Computed values

Crystal & Space group & Functional & Average volume per atom [Å³ per atom] \\
\hline
YHF & F-43m & r2SCAN & 13 \\
Ga3AlAs4 & No. 6 & GFN1-xTB (tight binding) & 23 \\